Computed values

r²SCAN gives a Ga atom (bonded to 4 O; to 5 O without the defect; 3.47 Å from the defect) at two interstitial H from a split H2 (charge 0; as one H on metal and a hydroxyl; the metals nearest to either H are Ga at 1.6 Å, Ga at 2.4 Å, Ga at 2.5 Å, Zn at 2.8 Å and Ga at 3.0 Å) in amorphous GaZnO_x (Ga/Zn = 5/1) (remark: such values missed their lab check; a learned potential made the glass) a quadrupole coupling C_Q of ⁷¹Ga of 16.4 MHz and a field-gradient asymmetry η of 0.41.

r²SCAN predicts that a Ga atom (bonded to 5 O; to 4 O without the defect; 2.85 Å from the defect) at interstitial H (charge -1; as H on metal; nearest metals Zn at 1.7 Å, Ga at 1.7 Å, Ga at 2.8 Å, Ga at 3.0 Å and Ga at 3.4 Å) in amorphous GaZnO_x (Ga/Zn = 2/1) (remark: such values missed their lab check; a learned potential made the glass; usually not the lowest form at this charge) has a quadrupole coupling C_Q of ⁷¹Ga of 24.5 MHz and a field-gradient asymmetry η of 0.27.

HSE06 on r2SCAN geometries predicts that a Ga atom (bonded to 6 O; 3.90 Å from the defect) at an O vacancy holding one H (charge -1; as H on metal; the missing O was bonded to 1 In, 2 Ga and 1 Zn; nearest metals Ga at 1.8 Å, In at 1.9 Å, Ga at 2.3 Å, Zn at 2.3 Å and Ga at 3.5 Å) in non-crystalline In–Ga–Zn oxide with [In]:[Ga]:[Zn] = 3:2:1 (remark: such values missed their lab check; a learned potential made the glass; metals trap two of the electrons, and in HSE06 such forms are almost never as stable as charge +1) has a quadrupole coupling C_Q of ⁷¹Ga of 16.8 MHz.

HSE06 on r2SCAN geometries gives a Ga atom (bonded to 5 O; 2.55 Å from the defect) at interstitial H (charge -1; as H on metal; nearest metals Ga at 1.5 Å, Ga at 2.5 Å, Ga at 3.0 Å, Ga at 3.1 Å and Ga at 3.3 Å) in amorphous InGaO_x (In/Ga = 1/2) (remark: such values missed their lab check; a learned potential made the glass; usually not the lowest form at this charge) a quadrupole coupling C_Q of ⁷¹Ga of 20.8 MHz.

r²SCAN predicts that a Ga atom (bonded to 5 O; 3.97 Å from the defect) at an O vacancy holding two H (charge 0; as two H on metals; the missing O was bonded to 1 Ga and 2 Zn; nearest metals Ga at 1.8 Å, Zn at 2.0 Å, Zn at 2.1 Å, Zn at 2.8 Å and Zn at 3.7 Å) in amorphous GaZnO_x (Ga/Zn = 1/1) (remark: such values missed their lab check; a learned potential made the glass) has a quadrupole coupling C_Q of ⁷¹Ga of -26.9 MHz and a field-gradient asymmetry η of 0.51.

LAK on r2SCAN geometries gives a Ga atom (bonded to 5 O; 3.39 Å from the defect) at an O vacancy (charge +2; the missing O was bonded to 2 Ga and 1 Zn; nearest metals Ga at 2.1 Å, Ga at 2.4 Å, Ga at 2.8 Å, Ga at 3.0 Å and Zn at 3.2 Å) in non-crystalline In–Ga–Zn oxide with [In]:[Ga]:[Zn] = 1:4:1 (remark: such values missed their lab check; a learned potential made the glass) a quadrupole coupling C_Q of ⁷¹Ga of -9.3 MHz.

HSE06 on r2SCAN geometries predicts that a Ga atom (bonded to 5 O at 1.86 to 2.19 Å) in amorphous Ga2O3 (defect-free, quenched sample 6) (remark: such values missed their lab check; a learned potential made the glass) has a quadrupole coupling C_Q of ⁷¹Ga of 9.4 MHz.

HSE06 on r2SCAN geometries gives a Ga atom (bonded to 4 O at 1.80 to 1.92 Å) in amorphous InGaO_x (In/Ga = 1/1) (sample 6, generated by quenching, no defect introduced) (remark: such values missed their lab check; a learned potential made the glass; the sign means little, as η is near 1) a quadrupole coupling C_Q of ⁷¹Ga of -27.3 MHz.